| formula | space group | method | result |
|---|---|---|---|
| SrNi6Al12 | R-3m | DFT-r2SCAN | unscreened intraband plasma energy 2.65 eV; smallest principal Drude plasma energy ħω_p 2.42 eV; energy of the lowest plasmon mode 16.06 eV; −ε′/ε″ (633 nm) 0.05; solar absorptivity of the opaque material 39 %; visible transmittance T_vis at a film thickness of 10 nm 18 % |
| Al5 Ni1 Pd4 | No. 123 | DFT-r2SCAN | unscreened intraband plasma energy 7.57 eV; smallest principal Drude plasma energy ħω_p 7.12 eV; energy of the lowest plasmon mode 18.16 eV; −ε′/ε″ (633 nm) 1.6; solar absorptivity of the opaque material 29 %; visible transmittance T_vis at a film thickness of 10 nm 64 % |
| Ag2 Al1 Ca5 | No. 140 | DFT-r2SCAN | unscreened intraband plasma energy 2.62 eV; smallest principal Drude plasma energy ħω_p 2.55 eV; energy of the lowest plasmon mode 4.08 eV; above-plasmon transparency window width 0.00 eV; −ε′/ε″ (633 nm) 1.2; solar absorptivity of the opaque material 29 % |
| Pd6In5Ga | Cmmm | DFT-r2SCAN | unscreened intraband plasma energy 6.49 eV; smallest principal Drude plasma energy ħω_p 5.87 eV; energy of the lowest plasmon mode 11.92 eV; −ε′/ε″ (633 nm) 0.56; solar absorptivity of the opaque material 31 %; visible transmittance T_vis at a film thickness of 10 nm 42 % |
| ScRhZnGa | F-43m | DFT-r2SCAN | unscreened intraband plasma energy 5.05 eV; energy of the lowest plasmon mode 15.54 eV; solar absorptivity of the opaque material 49 %; visible transmittance T_vis at a film thickness of 10 nm 26 %; average imaginary part of the interband relative permittivity (800–2500 nm) 11 |
| Ti3 Zr4 | No. 176 | DFT-r2SCAN | unscreened intraband plasma energy 2.56 eV; smallest principal Drude plasma energy ħω_p 2.18 eV; energy of the lowest plasmon mode 9.39 eV; −ε′/ε″ (633 nm) 0.05; solar absorptivity of the opaque material 37 %; visible transmittance T_vis at a film thickness of 10 nm 16 % |
| NbVCrFe | F-43m | DFT-r2SCAN | unscreened intraband plasma energy 4.91 eV; energy of the lowest plasmon mode 10.15 eV; solar absorptivity of the opaque material 39 %; visible transmittance T_vis at a film thickness of 10 nm 18 %; average imaginary part of the interband relative permittivity (800–2500 nm) 44 |
| Ti4MoCu | P4/mmm | DFT-r2SCAN | unscreened intraband plasma energy 4.36 eV; smallest principal Drude plasma energy ħω_p 3.01 eV; energy of the lowest plasmon mode 14.11 eV; −ε′/ε″ (633 nm) 0.15; solar absorptivity of the opaque material 38 %; visible transmittance T_vis at a film thickness of 10 nm 21 % |
| Ga1 La1 Mg2 Sn1 | No. 107 | DFT-r2SCAN | unscreened intraband plasma energy 3.72 eV; smallest principal Drude plasma energy ħω_p 3.18 eV; energy of the lowest plasmon mode 12.50 eV; −ε′/ε″ (633 nm) 0.00; solar absorptivity of the opaque material 44 %; visible transmittance T_vis at a film thickness of 10 nm 25 % |
| Cu1 Fe3 Nb2 | No. 194 | DFT-r2SCAN | unscreened intraband plasma energy 2.50 eV; smallest principal Drude plasma energy ħω_p 2.08 eV; energy of the lowest plasmon mode 18.77 eV; −ε′/ε″ (633 nm) 0.16; solar absorptivity of the opaque material 35 %; visible transmittance T_vis at a film thickness of 10 nm 15 % |
| Ga4 In1 Sc5 | No. 123 | DFT-r2SCAN | unscreened intraband plasma energy 3.11 eV; smallest principal Drude plasma energy ħω_p 2.24 eV; energy of the lowest plasmon mode 13.97 eV; −ε′/ε″ (633 nm) 0.05; solar absorptivity of the opaque material 41 %; visible transmittance T_vis at a film thickness of 10 nm 20 % |
| Sr3CuFe2O9 | P-3m1 | r2SCAN+U | unscreened intraband plasma energy 3.52 eV; energy of the lowest plasmon mode 4.64 eV; above-plasmon transparency window width 0.00 eV; solar absorptivity of the opaque material 60 %; visible transmittance T_vis at a film thickness of 10 nm 66 %; hyperbolic window width 0.00 eV |